AM05 run on In3La9N2 [P-3m1], tin dopant on an indium site (site 2 of 2), 1 out of 6 (remark: doubtful: it includes the strain energy of another functional's geometry) finished: substitution energy = -0.72 eV
r²SCAN-L run on α-AuTi, tungsten dopant on a gold site, 1 out of 16 finished: N(E) within ~0.4 eV of E_F = 0.697 states/eV per atom
r²SCAN+SOC run on AuSnZr6 [Pm-3] finished: N(E) within ~0.4 eV of E_F = 0.797 states/eV per atom
SG4 run on GeLaNNi2(1 0 0) [Cmcm], d_slab = 3.7 Å (remark: doubtful: it includes the strain energy of another functional's geometry) finished: surface energy σ = 1.49 J/m2
r2SCAN run on BaCaGa2Pt2(11-20) [P-3m1], d_slab = 8.8 Å finished: surface energy σ = 0.80 J/m2
r²SCAN+SOC run on AlAu2Ba6(1 0 0) [Fmmm], d_slab = 8.5 Å (remark: doubtful: it includes the strain energy of another functional's geometry) finished: surface energy σ = 0.41 J/m2
LDA run on BiF6Na [R-3], neutral fluorine vacancy defect, periodic cell with 32 atoms finished: calculated max. energy gap near E_F = 3.447 eV, calculated energy gap between occupied and unoccupied states = 0.489 eV
PET-OMAD-S (machine-learned potential) run on In2NTi2 [R-3m] finished: bulk elastic modulus = 112 GPa